DFT results

Task: estimate the ωB97X-D3(BJ) result for the gas-phase protolysis NiCl2 + CH3SH → Ni(CH3S)Cl + HCl.
Answer: Δ_rS(298 K, 1 bar) 10.1 J/(mol K) and change in zero-point energy on reaction -5.5 kJ/mol

Q: What does r2SCAN molecular dynamics give for a recoiling Si atom in SiC (space group P63mc) (4H polytype, on one of the polytype's inequivalent sites, bonded to 4 C, 192-atom cell at 0 K, kicked along [1 -0.61 -0.39 0.7], 33° from pointing at a bonded neighbour, on a line that passes 0.7 Å from the Si atom 3.0 Å ahead, one trajectory after a recoil of 81 eV)?
A: The PKA displacement at t = 36.33 fs is 3.10 Å, the PKA displacement at t = 55.3 fs is 3.00 Å, the PKA displacement at t = 81.65 fs is 2.81 Å, the PKA displacement at t = 123.23 fs is 2.64 Å, the PKA displacement at t = 183.44 fs is 0.72 Å and the PKA displacement at t = 276.44 fs is 0.45 Å.

Task: estimate the r2SCAN+rVV10 result for the etch step (*Si)(*SiH)2SiH + I(g) → (*Si)(*SiH)2Si• + HI(g) (I• taking H) on H-Si(110) surface with each top Si atom singly terminated (1.25 nm² supercell) (remark: this method missed its lab check on barriers; a barrierless path may exist; no saddle was found; semilocal DFT tends to lower or remove radicals' barriers).
Answer: barrier height ΔE‡ above the adsorbed pre-reaction complex 0.56 eV

Q: What does PBE0-D3(BJ) on r2SCAN+rVV10 geometries give for one N2 molecule in amorphous phase of La2Si2O7 (remark: not checked against measurements; a learned potential made the glass; in some cells a lower path may be missing, or what the saddle joins is unconfirmed, or the top is approximate, as no saddle converged, or the barrier is only a lower bound for its path, or one of the path's saddles is unconfirmed, so the barrier may be too low)?
A: The median activation energy of permeability for 5 model cells (peak of the lowest-barrier path across the glass, gas-phase reference) is 2.43 eV.

Q: What does HISS + transition-state theory with r2SCAN prefactors give for interstitial H in amorphous In2O3 (in cells of 150 atoms) (number of atoms: 150, sample index: 5) (remark: a learned potential made the glass; the activation energy is too high, to judge by measurements on In-Ga-Zn oxides)?
A: The diffusion activation energy of the defect (charge state +1, 100–400 °C) is 1.21 eV and the lg(D_0 / cm² s⁻¹), charge state +1, Arrhenius fit over 100–400 °C is -0.5.

Task: estimate the ωB97M-V/SMD//B3LYP-D4 result for the aqueous cleavage of the Si-Si bond of SiH-Si at a corner of a ten-atom cage cut from silicon and capped with H, as on a (111) face (a cluster model of silicon) by HF with H3O⁺ (3 additional explicit water molecules, 1 M preassociated etchant, direct pathway without adduct formation) (remark: this method missed its lab check).
Answer: electronic energy of the entrance-channel complex relative to the separated-reactant asymptote -23.0 kJ/mol, electronic energy of the transition state relative to the separated reactants (Si-F forms, Si-Si breaks and 3 H transfers) 96.6 kJ/mol and E_elec(PC) rel. to isolated reactants -75.3 kJ/mol

Task: estimate the HSE result for an Al-for-Si substitution neighboring a P-for-Si substitution in ZrSiO4 (space group I41/amd, No. 141) (Q = +1, S = 1/2, point group ~Cs).
Answer: integrated spin density summed over all Al sites -0.01 electrons, integrated spin density summed over all O sites 1.03 electrons, integrated spin density summed over all P sites 0.00 electrons, integrated spin density summed over all Si sites 0.00 electrons and integrated spin density summed over all Zr sites -0.02 electrons

Task: estimate the r2SCAN+rVV10//rev-vdW-DF2 result for the elementary step NH2* → NH* + H* on NH-precovered Rh(211) (9.4 NH/nm²) (1.07 nm² surface supercell) (remark: the same calculation in rev-vdW-DF2 missed its lab check on clean surfaces' barriers; the slab's lower magnetic state isn't used).
Answer: activation energy (E_a) relative to the adsorbed reactant state 1.91 eV, reverse barrier height, E_b,rev, from products at infinite separation on the surface 1.05 eV and ΔE_a,app (covered − clean), with gas-phase reference states 1.43 eV

Q: What does r²SCAN give for a Zr-for-Y substitution neighboring an Y-site vacancy in C-type Y2O3 (in the lowest-energy configuration along its migration path) (remark: a rival form or path lies close; not checked against measurements)?
A: The Ω_rel for q = -2 with E_F at the valence-band maximum is 3.1 Å³ and the relaxation volume in charge state -2 with the Fermi level at the conduction band minimum is -5.6 Å³.

Task: estimate the ωB97X-D3(BJ) result for the gas-phase OA reaction Rh(hfac)(CO)2 + CH4 ⟶ RhH(hfac)(CH3)(CO)2 (hfac: hexafluoroacetylacetonate).
Answer: Δ_rS(298 K, 1 bar) -127.0 J/(mol K) and change in zero-point energy on reaction 1.8 kJ/mol

Q: What does PBEsol on HSE06 geometries give for a Re-for-Mg substitution in periclase (MgO) (charge +3, spin 1, about D4h symmetry, nucleus: Re with 6 O at 1.95 to 2.02 Å, part of the defect and with the most spin)?
A: The N↑ − N↓ in the atom's Voronoi cell is 1.345 electrons.

Q: What does r²SCAN give for the recoil ejection of H from the surface of trigonal α-quartz SiO2 (0001), bare and siloxane-reconstructed, then loaded with HCl at 7.0 per square nanometre (kick along the outward normal to the H atom and not to its ligands, which has 1 H-Cl bond to the surface or its ligands and lies 0.05 Å below the highest atom, 1.44 nm² cell at 0 K)?
A: The length of its H-Cl bond to the surface or its ligands (before the kick) is 1.30 Å, the Bader charge on the kicked H atom before the kick is 0.39 e and the average Bader charge on the bonded Cl neighbours prior to recoil is -0.39 e.